DFT results

Compound  Case  Theory  Remark  Eth (thermochemical, 0 K) [eV]
neutral loss of CO on electron ionization of gaseous Ni(CO)3(PH3) (products: Ni(CO)2(PH3)⁺ + CO + 2 e⁻)  -  PBE0-D3(BJ)//ωB97X-D3(BJ)  not checked against measurements; the double hybrid and the other functionals disagree  8.32
loss of I⁻ from ICN on gas-phase electron attachment to leave neutral CN  parent molecule: cyanogen iodide  PBE0-D3(BJ)//ωB97X-D3(BJ)  not checked against measurements  0.52